## C40 CrSi2 [P6222]
revTPSS results
enthalpy of formation: -0.52 eV atom⁻¹
expt.: formation enthalpy -80 kJ/mol (298 K)

## ZrAu2 [I4/mmm]
DFT-PBEsol results
enthalpy of formation: -0.64 eV atom⁻¹

## half-Heusler HfCoSb [F-43m]
vdW-DF2 results
enthalpy of formation: -0.51 eV atom⁻¹

## alpha-BeH2 [Ibam]
hybrid DFT (HSE06) results
enthalpy of formation: -0.08 eV atom⁻¹
expt.: BeH2 (phase not stated): formation enthalpy -4.6 kcal/mol (298.15 K)